{"formula": "wurtzite AlN", "sg": "P6₃mc", "case": "defect pair of a vacant N site and Mg at the Al position, charge +1, spin 1/2, about Cs symmetry, nucleus: N with 4 Al at 1.85 to 1.91 Å, 1.85 Å from the atom with the most spin, mean of 2 alike", "xc": "r²SCAN on HSE06 geometries", "¹⁴N quadrupole coupling constant e²qQ/h [MHz]": 0.47, "spin density integrated over the atom's Voronoi cell [electrons]": 0.033}
{"formula": "wurtzite GaN", "sg": "P63mc", "case": "Ge on Ga's site next to interstitial N, charge +1, spin 1/2, about C1 symmetry, nucleus: N with 4 Ga at 1.93 to 1.96 Å, 2.83 Å from the atom with the most spin", "xc": "r²SCAN on HSE06 geometries", "¹⁴N quadrupole coupling constant e²qQ/h [MHz]": -0.47, "spin density integrated over the atom's Voronoi cell [electrons]": 0.043}
{"formula": "beta-Si₃N₄", "sg": "P6₃/m", "case": "Pb at the Si position, charge -1, spin 1/2, about Cs symmetry, nucleus: N with 2 Si at 1.66 Å and 1 Pb at 2.13 Å, 2.13 Å from the atom with the most spin", "xc": "r²SCAN on HSE06 geometries", "remark": "this charge is never the stable one", "¹⁴N quadrupole coupling constant e²qQ/h [MHz]": -2.06, "spin density integrated over the atom's Voronoi cell [electrons]": 0.097}
{"formula": "h-BN", "case": "defect pair of Si at the B position and Al at the B position, at the measured lattice, charge 0, spin 1/2, about C1 symmetry, nucleus: N with 2 B at 1.43 to 1.44 Å and 1 Si at 1.71 Å, 1.71 Å from the atom with the most spin", "xc": "r²SCAN on HSE06 geometries", "¹⁴N quadrupole coupling constant e²qQ/h [MHz]": -1.01, "spin density integrated over the atom's Voronoi cell [electrons]": 0.053}
{"formula": "Si2N2O", "sg": "Cmc21", "case": "Bi on Si's site, charge -2, spin 1/2, about C1 symmetry, nucleus: N with 2 Si at 1.64 Å, 2.65 Å from the atom with the most spin", "xc": "DD-PBE0 on HSE06 geometries", "remark": "this charge is never the stable one; the sign means little, as η is near 1", "¹⁴N quadrupole coupling constant e²qQ/h [MHz]": -1.11}